{"compound": "Co2IrNb", "space_group": "P4/mmm", "system": "under biaxial strain of -1.6% in the (110) plane", "method": "GGA-PBEsol", "remark": "without LO-TO splitting", "maximum zone-center phonon frequency (no LO-TO splitting) [1/cm]": 252}
{"compound": "Al5CoTi", "space_group": "P4/mmm", "method": "PET-OMat-S (machine-learned potential)", "K0 [GPa]": 107}
{"compound": "WMo2Al", "space_group": "Ama2", "method": "HSE", "remark": "doubtful: it includes the strain energy of another functional's geometry", "E_form [eV per atom]": -0.2}
{"compound": "CuZr3", "space_group": "P4/mmm", "method": "r²SCAN", "remark": "without LO-TO splitting", "maximum zone-center phonon frequency (no LO-TO splitting) [1/cm]": 194}
{"compound": "ordered ZnS0.5Se0.5", "space_group": "I-42d", "system": "under biaxial strain of +0.5% in the (110) plane", "method": "HSE", "calculated energy band gap [eV]": 2.7}
{"compound": "AsBa2Cl2SbSr2", "space_group": "P2/m", "method": "r2SCAN+D3(BJ)-ATM", "hole conductivity effective mass (directional harmonic mean) [m_e]": 0.671}
{"compound": "Ba2LaO6Ru", "space_group": "P-1", "method": "HSE", "remark": "not the ground state", "longest Ba bond length in the first coordination shell [Å]": 3.341}
{"compound": "Na2S3SeSnZn", "space_group": "Cm", "method": "r²SCAN", "V/N [Å³/atom]": 26}